* dolomite-type MgCdC2O6 (R-3): r²SCAN (remark: doubtful: it includes the strain energy of another functional's geometry) mixing energy relative to CdCO3 and MgCO3 in the R-3c structure -8.035 meV atom⁻¹